DD-PBE0 on HSE06 geometries predicts that the N-vacancy pair (N_O–V_O) in rutile germanium dioxide [#136] (charge +2, spin 1/2, about C2v symmetry, nucleus: Ge with 4 O at 1.76 to 1.88 Å and 1 N at 1.86 Å, 1.86 Å from the atom with the most spin, mean of 2 alike) has a ⁷³Ge quadrupolar coupling constant of 44.4 MHz and a net spin within the atom's Voronoi cell of -0.011 electrons.